Simulation summary

r²SCAN run on (0001)-oriented hexagonal VPd3 surface [P6_3/mmc], t_film = 8.8 Å finished: mean distance to the nearest neighbour = 2.639 Å, distance between the film's outermost nuclei = 6.704 Å, shortest distance between two atoms = 2.619 Å
r²SCAN+D3(BJ) run on ScSb3Se4Te2 [P1], neutral Sb vacancy (site 3 of 3), 30-atom cell, from the pure elements finished: formation energy = 1.85 eV